| Crystal | Case | Method | Remark | Result |
|---|---|---|---|---|
| CoSi2 thermal ALD with alternating Co(CO)3(NO) and SiH4 pulses, Co(CO)3(NO) first, on Si-terminated CoSi2(111) | doses: 10 Pa for 2 s then 100 Pa for 10 s, with 5 s purges | a mean-field microkinetic model on rev-vdW-DF2 (worse than guessing on published processes) | this model missed its lab check; the model has no sink for the precursor's carbon, so any that stays limits growth; saturation is unsure, as dense layers rebuild the surface; no growth of CoSi2, with solid Si3N4 favoured; that may be false, as this functional puts deposition too far uphill; not yet steady | net Co growth per cycle (300 °C) 0.035 atoms/nm²; net Si growth per cycle (300 °C) 0.069 atoms/nm²; net Co growth per cycle (400 °C) 0.025 atoms/nm²; net Si growth per cycle (400 °C) 0.050 atoms/nm² |
| thermal ALD of CoSi on Co/Si-terminated CoSi(100) from CoCp(CO)2, then SiHCl3, then H2 | doses: 10 Pa for 2 s then 100 Pa for 10 s then 100 Pa for 10 s, with 5 s purges | a mean-field microkinetic model on optB88-vdW//rev-vdW-DF2 (worse than guessing on published processes) | this model missed its lab check; growth from the precursor alone may be false; the model has no sink for the precursor's carbon, so any that stays limits growth; some by-products' volatility is assumed; self-limited growth, off the film's composition | net Co growth per cycle (400 °C) 1.0 atoms/nm²; net Si growth per cycle (400 °C) 0.00 atoms/nm² |